Simulation summary

Q: What does r2SCAN meta-GGA give for Pd4Au5Bi [C2/m]?
A: The number of electrons in occupied 4d states per Pd atom is 9.4, the normalized first moment of the occupied Pd 4d projected density of states about E_F is -2.54 eV, the number of electrons in occupied 5d states per Au atom is 9.8, the normalized first moment of the occupied Au 5d projected density of states about E_F is -3.88 eV, the number of electrons in occupied 6s states per Bi atom is 1.8 and the normalized first moment of the occupied Bi 6s projected density of states about E_F is -11.34 eV.

Task: estimate the r2SCAN meta-GGA result for BiHf2Nb [P4/mmm].
Answer: number of electrons in occupied 5d states per Hf atom 3.0, normalized first moment of the occupied Hf 5d projected density of states about E_F -1.89 eV, number of electrons in occupied 4d states per Nb atom 4.4, normalized first moment of the occupied Nb 4d projected density of states about E_F -1.48 eV, number of electrons in occupied 6s states per Bi atom 1.5 and normalized first moment of the occupied Bi 6s projected density of states about E_F -11.98 eV